Calculated properties

According to PBEsol, Cd4Hg3S6Se [Cm] has a shear modulus (VRH average) of 16.53 GPa, a polycrystalline Young's modulus (Hill) of 45.39 GPa and a Poisson's ratio from the Hill-averaged bulk and shear moduli of 0.373.

At the r2SCAN0 level, Pd substituting for Si in orthorhombic BeSiN2 [Pna21] (1 in 16) shows a theoretical widest band gap in the vicinity of the Fermi level of 3.575 eV, a theoretical ε(lowest unoccupied) − ε(highest occupied) of 2.514 eV, a net spin magnetisation per cell of 2 Bohr magnetons and a max. atomic spin moment m_s of 0.659 Bohr magnetons.

At the HSE06 level, nickel at the gold position (NiAu) in HfAuAg [P4/nmm] (substituted fraction x = 1/8) shows an energy of substitution of 0.7 eV.

At the HSE06 level, the (100) surface plane of La4RuAu [C2/c] (slab thickness = 8.3 Å) (remark: doubtful: it includes the strain energy of another functional's geometry) shows a surface energy per unit area of 0.8 J/m².

According to HSE06, In6GaSb7 [P1] has a theoretical widest band gap in the vicinity of the Fermi level of 0.281 eV and a theoretical ε(lowest unoccupied) − ε(highest occupied) of 0.281 eV.

At the SG4 level, Sn3Ge2Si7 [P3m1] shows a theoretical ε(lowest unoccupied) − ε(highest occupied) of 0.057 eV.

According to HSE06, the (10-11) surface plane of Ti2V2W3 [R-3m] (slab thickness = 7.5 Å) has a mean density of states in a window of roughly ±0.2 eV centred on E_F of 0.407 states/eV per atom, a spin polarization P close to the Fermi level of 12.40 % and a max. atomic spin moment m_s of 2.294 Bohr magnetons.

At the r2SCAN+D3(BJ) level, the (001) surface of Ti4VN4 [I4/m] (8.4 Å film) shows a mean density of states in a window of roughly ±0.2 eV centred on E_F of 0.460 states/eV per atom.

At the HISS level, gallium at the tin position (GaSn) in Ti3Sn [Pm-3m] (substituted fraction x = 1/8) shows a mean density of states in a window of roughly ±0.4 eV centred on E_F of 0.780 states/eV per atom.

According to HSE06+D3(BJ), Zr3TaSe7Te [Cm] has a theoretical band gap E_g of 0.0 eV.

At the PBEsol level, a neutral La-on-Mn antisite (site 1 of 3) in La2CuMn3Ge4 [P-4m2] (30-atom cell) shows a mean density of states in a window of roughly ±0.4 eV centred on E_F of 0.655 states/eV per atom, a spin polarization P close to the Fermi level of -16.12 %, a net spin magnetisation per cell of 20.41 Bohr magnetons and a max. atomic spin moment m_s of 3.063 Bohr magnetons.

According to PBEsol+D3(BJ), the (0001) surface of Cu3In [P63/mmc] (6.4 Å film) has a mean density of states in a window of roughly ±0.2 eV centred on E_F of 0.411 states/eV per atom.